Computed values

## V_O near the Al₂O₃/In₀.₅Ga₀.₅As(001) interface (As-terminated In₀.₅Ga₀.₅As), 4.6 Å into the amorphous Al2O3 from interface 2, the lower As-terminated (001) face of In0.5Ga0.5As against Al2O3, at a site bonded to 3 Al, Fermi level at the VBM of In0.5Ga0.5As, against O2 molecules
HSE06 results
remark: one site in one model; not checked against measurements
formation energy (charge 0): 6.31 eV

## gaseous Pt(OH)(dmap), name: (1-dimethylamino-2-propoxo)(hydroxo)platinum
PBE0-D3(BJ)//ωB97X-D3(BJ) results
remark: not checked against measurements
vertical ionization energy: 7.55 eV
adiabatic ionization energy: 7.04 eV
vertical electron affinity: 0.25 eV
adiabatic electron affinity: 0.98 eV

## amorphous SiO2 with 4.1 F per nm², etch step (*O)SiF3 + Cl(g) → *O• + SiClF3(g) (Cl• breaking the last Si-O back bond, from the Si side; once the site has reacted with 1 HF), at a site where one Si atom starts bonded to F at 1.56, F at 1.56, F at 1.57, O at 1.60 Å, 1.45 nm² cell
transition-state theory on rev-vdW-DF2//r2SCAN+rVV10 results
remark: r2SCAN+rVV10 missed its lab check on barriers; one patch of a glass that a learned potential made; one site of one small amorphous model; semilocal DFT tends to lower or remove radicals' barriers; the products lie above the transition state; the surface is metastable, as it has a lower form; without the halogen atom's spin-orbit coupling
log10 of the rate of crossing the barrier in s⁻¹ (from the gas at 1 Torr, per free site, 25 °C): -8.0
log10 of the rate of crossing the barrier in s⁻¹ (from the gas at 1 Torr, per free site, 250 °C): -2.9
log10 of the rate of crossing the barrier in s⁻¹ (from the gas at 1 Torr, per free site, 600 °C): -0.1

## initially clean Al(111) surface with H at a coverage of 14.5 × 10¹⁴ cm⁻², recoil ejection of AlH from the surface, kick along the outward normal to the group AlH as a whole, which has 3 Al-H bonds to the surface and whose Al lies 1.58 Å below the highest atom, 0.83 nm² cell at 0 K, one trajectory after a recoil of 4.146 eV
r2SCAN molecular dynamics results
angle of its flight from the normal (as the AlH4 comes clear): 8 degrees
kinetic energy of its lateral motion (as the AlH4 comes clear): 0.01 eV
kinetic energy of its rotation and vibration (as the AlH4 comes clear): 0.17 eV
kinetic energy of the slab (as the AlH4 comes clear): 0.19 eV
largest displacement in the slab (as the AlH4 comes clear): 0.47 Å

## single rhenium adatom on the chlorine-terminated (111) surface of silicon (one chlorine atom per top-layer atom)
r2SCAN+rVV10 results
remark: this method missed its lab check on barriers; it has partly or wholly broken a bond of the surface; assumes that the spin changes freely along the path
hopping diffusion barrier in the easiest direction: 0.857 eV

## F guest atoms at the symmetric (101̄3)[12̄10] tilt boundary of hcp Ru, 1.5 solute atoms per nm²
RPBE results
remark: the same calculation in r2SCAN missed its lab check
segregation energy from its most stable site in bulk Ru (negative if bound) (most stable site): -1.46 eV

## pristine CuO(111) surface, reaction CuCl2(PMe3)* + PMe3(g) → CuCl2(PMe3)2* at a top Cu atom (originally bonded to 3 O), 1.39 nm² cell
rev-vdW-DF2//r2SCAN+rVV10 results
remark: not checked against measurements; a state is an ion pair, not a neutral adsorbed molecule; a state may be metastable; an electron also moves, which the equation doesn't show; its electronic state is in doubt; r2SCAN+rVV10 distorts this crystal's cell
reaction energy of the ligand's uptake: -0.94 eV

## wurtzite GaN, Au in an interstitial position (Auᵢ), charge +1, atom: N with 3 Ga at 1.90 to 2.04 Å and 1 Au at 1.97 Å, 2.0 Å from the defect
r²SCAN results
Bader charge of N (ground state): -1.44 e
change in the Bader charge of N (from the perfect crystal): 0.17 e

## CuAl2 (I4/mcm), interstitial F next to a vacancy of Cu
r2SCAN + defect scattering theory results
remark: not checked against measurements; only metastable, as the same atoms are lower as a pair
residual resistivity in the dilute limit (averaged over directions): 8.01 μΩ cm per at.%
residual resistivity in the dilute limit (along a): 8.32 μΩ cm per at.%
residual resistivity in the dilute limit (along c): 7.40 μΩ cm per at.%

## bare Cu2O(111), surface O atom (bonded to Cu, and to C and Al of the adsorbate; 1.2 Å above the adsorbate-free surface's top heavy atom) beside reacted AlMe3 (split into CH3Al (on O), CH3 (on O) and CH3CuO (with CuO from the slab, with no bond to the surface)), coverage 0.81 per nm²
r2SCAN on r2SCAN+rVV10 geometries results
remark: another termination may be more stable; the surface is metastable, as it has a lower form; includes a rearrangement of the slab; other products may be lower
Bader charge of O (ground state): -1.34 e
Bader charge of O (with the core hole, counting its charge): -0.79 e

## lone scandium atom on a free-standing one-layer 1H-MoSe₂ membrane with one vacant Se column (two Se atoms missing), where it lands
r2SCAN+rVV10 results
Bader charge of Sc: 1.38 e
Hirshfeld moment of Sc: 0.35 μB
net spin moment: 1 μB
shortest Sc-Mo distance: 2.67 Å
shortest Sc-Se distance: 2.96 Å

## Hf1 O4 Zr1 (Pc), Sc–Y complex (Sc_Hf–Y_Hf), polar orthorhombic phase, Hf and Zr in alternate (001) planes, charge -1, spin 1/2, about C1 symmetry, nucleus: O with 1 Sc at 2.05 Å, 1 Zr at 2.14 Å, 1 O at 2.33 Å and 1 Y at 2.43 Å, with the most spin
HSE06 results
remark: this charge is never the stable one
net p spin on the atom (in its PAW sphere): 0.464 electrons

## interstitial H in amorphous Sn-Zn oxide (Sn:Zn = 1:2)
DD-PBE0 results
remark: a learned potential made the glass; not checked against measurements; in r2SCAN it would probably ionise first at some sites
standard deviation over sites of the lowest single-hop barrier (charge -1, H moves among the metals): 0.37 eV

## outward diffusion of N at the Co/Si-terminated CoSi(100) surface, 1.3 N atoms/nm², from its most stable site up to 2.15 Å deep to that on the surface
rev-vdW-DF2 + harmonic transition-state theory results
remark: not checked against measurements
log10 of the rate constant in s⁻¹ (200 °C): 6.4
log10 of the rate constant in s⁻¹ (300 °C): 7.6
log10 of the rate constant in s⁻¹ (400 °C): 8.4

## oxygen vacancy near the Al₂SiO₅/GaN(0001) interface, 3.0 Å into the amorphous Al2SiO5 from interface 1, the Ga face, (0001), of GaN against Al2SiO5, total charge +1, reaction: H in the O vacancy → the vacancy + H on a nearby anion
r²SCAN results
remark: one path at one site in one model; the products have a lower arrangement; only H's modes are counted; not checked against measurements
zero-point correction to the forward barrier (with hydrogen): -0.066 eV
zero-point correction to the forward barrier (with deuterium): -0.047 eV
zero-point correction to the reverse barrier (with hydrogen): -0.169 eV
zero-point correction to the reverse barrier (with deuterium): -0.120 eV
zero-point correction to the reaction energy (with hydrogen): 0.103 eV
zero-point correction to the reaction energy (with deuterium): 0.073 eV

## thermal ALD of Mo on Mo(110) from Mo(N(CH3)2)4, then N2H4, doses: 10 Pa for 2 s then 100 Pa for 10 s, with 5 s purges
a mean-field microkinetic model on rev-vdW-DF2 (worse than guessing on published processes) results
remark: this model missed its lab check; the model has no sink for the precursor's carbon, so any that stays limits growth; saturation is unsure, as dense layers rebuild the surface; no growth of Mo, with solid MoN favoured; that may be false, as this functional puts deposition too far uphill
net Mo growth per cycle (300 °C): 0.00 atoms/nm²

## bare Ir(111) surface, gain peak (mostly the antisymmetric C-H stretch of CH3 bonded to Si) in the infrared difference spectrum (after less before, reacting groups only, field normal to the surface, 20 cm-1 line width) of the step SiMe3* → SiMe2* + Me* (earlier: SiMe3(NMe2) dissociates at its bond to NMe2), 1.0 nm² cell
r2SCAN+rVV10 results
remark: such values missed their lab check in r2SCAN+rVV10; the product may have lower forms
harmonic wavenumber: 3045 cm-1

## (112̄0) face of AlN, otherwise bare, reaction N2H4(g) + H* → N2H3* + H2(g) (exchange with a surface group; the molecule's H atom bonds to the surface group's H atom, and the rest of the molecule stays on the surface) at a surface Al atom, 1.07 nm² cell
rev-vdW-DF2//r2SCAN+rVV10 results
remark: not checked against measurements
adsorption energy before reaction (negative if bound): -2.35 eV
reaction energy (from the separated reactants to the separated products): -1.43 eV
reaction energy (from the separated reactants to the adsorbed products, before desorption): -1.60 eV
desorption energy of the gaseous product: 0.16 eV

## solid Zr(C6H6NO)2(OtBu)2 (C6H6NO has SMILES [O-]Cc1ccccn1), molecular crystal, space group P21/c, 8 formula units per primitive cell, hypothetical packing copied from the Ti analogue
rev-vdW-DF2 results
density: 1.354 g/cm³
lattice constant along the unique axis: 18.011 Å

## the gas-phase dissociation Al(EtCp)Me2 → Al(EtCp)Me + CH3
CCSD(T)//ωB97X-D3(BJ) results
remark: not checked against measurements
bond dissociation energy at 0 K: 3.29 eV

## Sb_Si at the N_2O≡Si• dangling-bond site near the Si₄O₅N₂/Si(001) interface, 4.1 Å into the amorphous Si4O5N2 from interface 1
TASK results
remark: one site in one model; shallow levels aren't counted
stable charge across the gap of Si: 0.00 e

## Hf1 N1 (Fm3̄m), Br in an interstitial position (Brᵢ), most stable site, Br takes a site of N and pushes that atom out, Br next to 4 N and 6 Hf, host N displaced off the lattice sites, Br taken from HBr with release of H2
r2SCAN+rVV10 on rescaled r2SCAN geometries results
remark: not checked against measurements; the small cell strains the interstitial, raising its energy
solution energy (without zero-point energy): 10.51 eV
solution energy (with zero-point energy from r2SCAN): 10.54 eV

## hydroxylated wurtzite ZnO(0001), with 5.6 bridging OH per nm², surface O atom (bonded to Zn, and to Ga of the adsorbate; accepting an H bond from O; 0.6 Å above the adsorbate-free surface's top heavy atom) beside the adsorbed product of the step O-H* + Ga(NMe2)3 → O-Ga(NMe2)2* + HNMe2, coverage 0.92 per nm²
r2SCAN ΔSCF on r2SCAN+rVV10 geometries results
remark: its lab check passed, but had no case like this; the slab has an unscreened polarization field; the product may have lower forms
final-state (screening) part of the O 1s shift (relative to the substrate's own line): 0.24 eV

## clean In₀.₅Ga₀.₅As(110), etch step *InF + HF(g) → *InF-F + H (on 1 As) (HF splitting its H-F bond; once the site has reacted with 1 HF), 1.46 nm² cell
rev-vdW-DF2//r2SCAN+rVV10 results
remark: not checked against measurements; the alloy is an ordered stand-in
adsorption energy before reaction (negative if bound): -1.11 eV